Q: What does r2SCAN give for the (100) surface of SrCa(O2)2 in C2/m?
A: The surface energy is 0.27 J/m².

Task: estimate the linear response in r2SCAN result for ZrNbC₂ in R3̄m, No. 166 (spin-orbit: if heavy).
Answer: electron-phonon coupling λ 0.64

Task: estimate the HSE06 result for Si₃(BO₃)₄ in I4̄3d, No. 220.
Answer: calculated band gap 7.99 eV

Task: estimate the r2SCAN+U result for NiMnIn₂O₆ in P2₁/c, No. 14.
Answer: electrons' distance to the next band at their edge 0.51 eV, holes' least distance to the next band, among the states near their edge 0.00 eV, hole mass in the lightest direction 1.00 mₑ, hole mass in the heaviest direction 11.09 mₑ, distance from the holes' edge to the other spin's 0.64 eV and holes' distance to the next band at their edge 0.16 eV